crystal  space group  functional  4d orbital population per Zr atom (occupied states)  occupied Zr 4d band centre relative to E_F [eV]  5d orbital population per Ir atom (occupied states)  occupied Ir 5d band centre relative to E_F [eV]  5s orbital population per Sn atom (occupied states)  occupied Sn 5s band centre relative to E_F [eV]
Zr2Ir5Sn  Pbam  r²SCAN  3.0  -3.57  8.0  -3.11  1.3  -8.97